Computed values

When the reaction P=O + H2O → P(OH)-OH of one molecule with one P=O bond in borophosphosilicate glass with three B and two P to 14 Si (modelled as Si28B6P4O75) (at one 1.45 Å bond picked as typical, with the attacked P bonded to O at 1.45, O at 1.57, O at 1.57 and O at 1.58 Å, and the double bond's O to P at 1.45 Å, the 1st of 2 such, before the molecule comes) is calculated with r²SCAN+rVV10 (remark: the glass is a bond-switching model), the q_Bader(attacked P) is 3.76 e and the Bader net atomic charge q(O) of the double-bond oxygen is -1.46 e.